Computed values

We ran HSE06 on neutral O_i in CrMgO4 [C2/m] (calculated in a cell of 24 atoms) and found that its maximum atomic displacement in the host lattice is 0.516 Å.
We ran BLYP on neutral Vac_Se (next to 2 Mg and 2 Mn) in Mg2MnSe3 [Cm] (calculated in a cell of 30 atoms) (remark: not the ground state) and found that its net spin magnetic moment per cell is 25 μB and its maximum spin magnetic moment on a single atom is 4.679 μB.
We ran GGA-PBEsol on a (11-20) slab of MgS2 [R-3m] (5.9 Å slab) and found that its calculated electronic band gap is 1.1 eV.
When a (1 0 0) slab of Co5Ta [Cmmm] (5.3 Å slab) is calculated with LDA, the density of states within about 0.2 eV of the Fermi energy is 1.679 states/eV per atom, the spin polarization ratio near the Fermi energy is -63.52 % and the maximum spin magnetic moment on a single atom is 1.648 μB.
We ran r²SCAN on AgCuIn2Te4 [I-42m] and found that its calculated largest spacing between adjacent energy levels near the Fermi level is 0.210 eV and its calculated E_LUMO − E_HOMO is 0.210 eV.
When V4Mo5 [C2/m] is calculated with vdW-DF2 (remark: doubtful: it includes the strain energy of another functional's geometry), the formation energy from the elements is -0.1 eV per atom.
We ran rVV10 on Sn5Te6 [C2/m] and found that its density of states within about 0.4 eV of the Fermi energy is 0.530 states/eV per atom.
When a (0 0 1) slab of Fe4Zn3 [I4/mmm] (10.0 Å slab) is calculated with WC, the total magnetic moment per atom is 1.1 μB per atom.
We ran HSE06 on güggenite (Cu2MgO3) and found that its density of states within about 0.4 eV of the Fermi energy is 0.232 states/eV per atom.
When Cu2LaZn4 [I4/mmm] is calculated with HSE06, the density of states within about 0.2 eV of the Fermi energy is 0.248 states/eV per atom.
We ran r2SCAN+SOC on a (1 1 0) slab of AuRu2Sc3 [P4/mmm] (9.2 Å slab) and found that its density of states within about 0.2 eV of the Fermi energy is 0.648 states/eV per atom.
When neutral Pt_Ti in PtSTe3Ti [P3m1] (vs. pure elements, 24 atoms/cell) is calculated with PET-OMat-S (machine-learned potential) (remark: doubtful: it includes the strain energy of another functional's geometry), the energy of formation is 2.1 eV.
When a (1 1 0) slab of CN2Ti3 [Cmcm] (8.0 Å slab) is calculated with r²SCAN, the nearest-neighbor distance averaged over all atoms is 2.000 Å, the extent of the slab's atomic coordinates along the surface normal is 7.503 Å and the smallest interatomic separation is 1.919 Å.
When AgCuIn2STe3 [Cm] is calculated with r²SCAN, the average distance d_avg from S to the 4 nearest atoms is 2.477 Å and the average distance d_avg from Te to the 4 nearest atoms is 2.756 Å.
When a neutral Zr vacancy in Mg3ZrIr4 [P4/mmm] (32-atom cell, from the pure elements) is calculated with HSE06 (remark: doubtful: it includes the strain energy of another functional's geometry), the energy of formation is 7.0 eV.
We ran r2SCAN+D3(BJ) on Se_Si in 1T-SiTe2 [P-3m1] (with 25% selenium) and found that its density of states within about 0.4 eV of the Fermi energy is 0.341 states/eV per atom.